{"formula": "a free-standing (101) film of 6 cation layers cut from rutile (P42/mnm) TiO2", "case": "in-plane lattice relaxed, with areas as cut, bare", "xc": "r²SCAN+rVV10", "remark": "not checked against measurements", "lower principal in-plane strain from the bulk's lattice (positive if tensile) [%]": -0.17, "higher principal in-plane strain from the bulk's lattice (positive if tensile) [%]": -0.02, "energy gained by relaxing the in-plane lattice [meV per cation]": 0.0}
{"formula": "perovskite (SrTiO3)_8 containing 1 substitutional Si at Ti positions", "case": "R-3, relaxed at zero stress, pseudocubic axes a ≤ b ≤ c, monodomain, mechanically clamped response at 0 K", "xc": "r²SCAN+rVV10 with PBEsol's Born charges and ε∞", "remark": "this method missed its lab check; functionals disagree over twofold along one direction; omits the quantum motion that keeps real SrTiO3 non-polar", "avg. static dielectric constant κ": 337, "static dielectric constant along a": 337, "static permittivity in the b direction": 337, "c-axis static dielectric constant": 337}
{"formula": "isolated neutral He–Co atom pair", "case": "spin-polarized (unrestricted), lowest state found", "xc": "scalar-relativistic r²SCAN", "spin-squared expectation value ⟨S²⟩ at 1.2 Å": 1.21, "spin-squared expectation value ⟨S²⟩ at 1.3 Å": 1.38, "spin-squared expectation value ⟨S²⟩ at 1.4 Å": 3.76, "spin-squared expectation value ⟨S²⟩ at 1.5 Å": 3.76, "spin-squared expectation value ⟨S²⟩ at 1.6 Å": 3.76, "spin-squared expectation value ⟨S²⟩ at 1.8 Å": 3.75}
{"formula": "gas-phase reaction H2O + cyclo[OSiH2OSiH2] → HOSiH2OSiH2OH", "case": "second reactant: a molecular model of a siloxane ring of two Si; surface modeled: silica", "xc": "ωB97M-V//ωB97X-D3(BJ)", "Eckart transmission coefficient for the highest-energy transition state at 100 °C": 1.2, "Eckart transmission coefficient for the highest-energy transition state at 200 °C": 1.1, "Eckart transmission coefficient for the highest-energy transition state at 300 °C": 1.1, "Eckart transmission coefficient for the highest-energy transition state at 400 °C": 1.1}
{"formula": "asymmetric 78° (5 1 3)/(-5 2 1) bicrystal boundary in NiSi (MnP prototype)", "xc": "r2SCAN meta-GGA", "radius of the largest sphere containing no nuclei [Å]": 2.19}
{"formula": "a-InGaZnO4 obtained at a quenching rate of 3 K ps⁻¹", "case": "In atom (bonded to 4 O at 2.02 to 2.18 Å), defect-free quenched configuration #2", "xc": "LAK on r²SCAN geometries", "remark": "such values missed their lab check, which had only other elements; a learned potential made the glass", "C_Q (e²qQ/h) of ¹¹⁵In [MHz]": -405}
{"formula": "process AlOBr(g) + e⁻ → AlBr(g) + O⁺(g) + 2e⁻", "xc": "r²SCAN-D4//ωB97X-D3(BJ)", "remark": "not checked against measurements", "thermochemical threshold at 0 K [eV]": 18.27}
{"formula": "initially bare Ni(111), after adsorbing 19.2 Cl per nm²", "case": "reaction 1/2 Cl2(g) → Cl(surface), 0.62 nm² cell", "xc": "rev-vdW-DF2//r²SCAN+rVV10", "remark": "r2SCAN+rVV10 missed its lab check; a lower structure may exist; a rebuilt layer, which a real surface needn't reach; its electronic state is in doubt", "cumulative average reaction energy up to this coverage, starting from zero [eV]": -1.14, "mean differential reaction energy over the coverage step from 14.4 per nm² to this coverage [eV]": -0.55}
{"formula": "NH4⁺-assisted cleavage by F⁻ of the Si–O bond in a Si(OH)2F-OSiH3 cluster representing SiO2 in water", "case": "associative mechanism, 3 additional explicit waters, preformed etchant complex at 1 mol/L", "xc": "PBE0-D3(BJ)/SMD//B3LYP-D4", "remark": "this method missed its lab check; the change with temperature is unreliable", "log₁₀(k_TST/s⁻¹) per bond (80 °C, [preassociated etchant] = 1 M)": 2.2}
{"formula": "dissociation of adsorbed CH3O into adsorbed CH3 and O on Ru(0001)", "xc": "rev-vdW-DF2", "remark": "this method missed its lab check", "E_TS − E_IS, with the adsorbed reactant as initial state [eV]": 1.27}
{"formula": "polar o-ZrO2 with 6.25% of the cations replaced by Gd and 1.56% of the O sites left vacant as compensation", "case": "(111)-oriented film at +2% epitaxial strain, biaxial, one Zr30Gd2O63 special quasirandom structure, uniform switching through the t-phase", "xc": "r2SCAN meta-GGA", "remark": "the same calculation in r2SCAN+rVV10 missed its lab check; the tetragonal structure is distorted; real films switch at far lower fields", "forward intrinsic coercive field (maximum-slope estimate from the switching path) [MV/cm]": 8.6, "homogeneous-switching coercive field from the path's steepest slope, backward [MV/cm]": 7.3}
{"formula": "gaseous LaCl3(SMe2)", "case": "name: trichloro(dimethyl sulfide)lanthanum", "xc": "ωB97X-D3(BJ)", "La partial atomic charge (Hirshfeld) [e]": 0.72, "Hirshfeld atomic charge of each Cl [e]": -0.35, "Hirshfeld charge on the dimethyl sulfide ligand [e]": 0.32}
{"formula": "CaPdIn", "sg": "Pnma", "case": "r2SCAN structure, axes b < a < c", "xc": "LAK + Boltzmann transport with a constant mean free path", "remark": "not checked against measurements", "orbital magnetoresistance with the field perpendicular to the current (three-axis average, field × mean free path = 100 T nm) [%]": 3.3, "orbital magnetoresistance with the field perpendicular to the current (three-axis average, field × mean free path = 1000 T nm) [%]": 68, "longitudinal orbital magnetoresistance Δρ/ρ at Bℓ = 100 T nm, averaged over three axes [%]": 1.7, "longitudinal orbital magnetoresistance Δρ/ρ at Bℓ = 1000 T nm, averaged over three axes [%]": 25}
{"formula": "bare Mo(110)", "case": "surface Mo atom (bonded to 10 Mo, and to Cl of the adsorbate; 0.1 Å above the adsorbate-free surface's top heavy atom) beside intact adsorbed SiMe3Cl, coverage 0.89 per nm²", "xc": "r²SCAN ΔSCF on r²SCAN+rVV10 geometries", "remark": "its lab check passed, but had no case like this; at best metastable, as a reacted form is lower", "Fermi-referenced Mo 3d5/2 XPS binding energy calibrated to a single measured peak [eV]": 227.78, "Mo 3d5/2 relative binding energy (substrate line set to zero) [eV]": -0.12, "Mo 3d5/2 initial-state shift vs. the substrate line [eV]": 0.03, "Mo 3d5/2 XPS shift due to final-state effects, measured from the substrate's own peak [eV]": -0.15}
{"formula": "HfO2", "sg": "P21/c", "case": "baddeleyite-type, a < b < c setting, β = 100°, relaxed (pure) shear on the (110)[00-1] slip system", "xc": "RPBE", "shear force per unit deformed area at 8.3% shear strain [GPa]": 4.82, "shear force per unit deformed area at 8.8% shear strain [GPa]": 4.63, "shear force per unit deformed area at 9.2% shear strain [GPa]": 4.28, "shear force per unit deformed area at 9.6% shear strain [GPa]": 3.73, "shear force per unit deformed area at 10.5% shear strain [GPa]": 2.62}
{"formula": "ZrCl4 adsorbed on the clean Co(0001) surface", "case": "molecular adsorption, coverage 1.19 nm⁻²", "xc": "r²SCAN+rVV10", "remark": "this method missed its lab check", "adsorption energy (negative if bound) [eV]": -2.49}
{"formula": "Ru(0001) (bare) versus SiOCH, represented by methylated amorphous SiO2 with 2.8 Si–CH3 and 1.4 OH per nm²", "case": "initial uptake of tricarbonyl(trimethylenemethane)ruthenium after the inhibitor N,N-dimethylaniline (100 Pa; a full layer wherever it stays), gas-phase precursor at a pressure of 10 Pa", "xc": "transition-state theory on optB88-vdW//r²SCAN+rVV10 (no better than guessing on published processes)", "remark": "r2SCAN+rVV10 missed its lab check on sticking probabilities; first steps on ideal surfaces, not a film's selectivity; one patch of a glass that a learned potential made; the limits are for a further step that takes 1 s or no time; the slab may have a lower form; this approach missed its lab check on selectivity; uptake on Ru(0001) is rough; uptake on SiOCH may be too low", "lower limit of log10 of the uptake-rate ratio Ru(0001)/SiOCH at 250 °C": -5.3, "lower limit of log10 of the uptake-rate ratio Ru(0001)/SiOCH at 350 °C": -4.5, "log10(uptake rate on Ru(0001) / uptake rate on SiOCH) at 250 °C, upper limit": -3.6, "log10(uptake rate on Ru(0001) / uptake rate on SiOCH) at 350 °C, upper limit": -1.0}
{"formula": "beta-Ga2O3", "case": "interstitial N, μ_tot(q = +1) = 2 μB, μ_tot(q = 0) = 1 μB, q = +1 in a metastable atomic configuration", "xc": "r2SCAN meta-GGA", "remark": "the host also self-traps holes; such energies were too low in their lab check", "vertical optical emission energy, defect to valence band, charge 0 before capture [eV]": 0.21, "E_abs for hole photoemission to the valence band from q = +1 (vertical) [eV]": 2.68}
{"formula": "gaseous TaI3", "case": "name: tantalum triiodide", "xc": "ωB97M-V//ωB97X-D3(BJ)", "remark": "the singlet is spin-contaminated, so the true gap may differ much; a ground state's spin is unsure", "S–T gap E_singlet − E_triplet (without ZPVE) [eV]": 0.11}
{"formula": "beta-Si3N4", "sg": "P63/m", "case": "C at the N position next to C at the Si position, charge +1, C1 symmetry, local vibrational mode: the 2nd highest of 4, in a phonon gap", "xc": "HSE06 at r²SCAN's lattice", "remark": "its lab check passed, but had no case like this; the structure may be metastable in r2SCAN", "harmonic mode frequency ω (84-site supercell, Brillouin zone sampled at one point) [cm⁻¹]": 827}
{"formula": "the fcc Ir(111) / 4 atomic planes of W2N (fcc metal with ordered N in half of its octahedral holes)(001) / fcc Ir(111) junction", "case": "listed from the bottom up, matched at 15:5:15 surface cells, strained by up to 2.8%, each crystal's close-packed rows turned from the last one's by 4° then 4°, the two leads aligned", "xc": "r2SCAN meta-GGA", "remark": "this method missed its lab check; an idealized interface; a layer is distorted or partly rebuilt", "work of adhesion between the W2N and the upper Ir [J m-2]": 4.62}
{"formula": "Cl-atom loss on electron ionization of gaseous GeCl3Br (products: GeCl2Br⁺ + Cl + 2 e⁻)", "xc": "CCSD(T)//ωB97X-D3(BJ)", "remark": "not checked against measurements", "thermochemical threshold at 0 K [eV]": 12.08}
{"formula": "gas-phase reaction InEt2(hmds) + NH3 → InEt2(NH2) + SiMe3(NHSiMe3)", "case": "hmds: bis(trimethylsilyl)amido", "xc": "transition-state theory on ωB97M(2)//PBE0-D3(BJ)", "remark": "not checked against measurements; the saddle lies below the separated products; the barrier from the reactants' complex may be much higher", "lg(k′/s⁻¹) at 200 °C and 100 Pa coreactant partial pressure, pseudo-first-order": 0.8, "lg(k′/s⁻¹) at 300 °C and 100 Pa coreactant partial pressure, pseudo-first-order": 1.0, "lg(k′/s⁻¹) at 400 °C and 100 Pa coreactant partial pressure, pseudo-first-order": 1.2}
{"formula": "wurtzite CoO(0001) with 5.7 bridging OH per nm² (a model of cobalt's native oxide)", "case": "HfCl4 adsorbed on a full inhibitor layer of aniline (bound by aniline + OH* → C6H6N* + H2O; 3.6 per nm²), 1.40 nm² cell", "xc": "transition-state theory on HSE06-D3(BJ)//r²SCAN+rVV10", "remark": "not checked against measurements; with estimated vibrations", "Arrhenius desorption activation energy of the intact molecule at 250 °C [eV]": 2.62, "decadic logarithm of the molecular desorption rate constant in s⁻¹ at 150 °C": -13.3, "decadic logarithm of the molecular desorption rate constant in s⁻¹ at 250 °C": -7.3, "decadic logarithm of the molecular desorption rate constant in s⁻¹ at 350 °C": -3.3}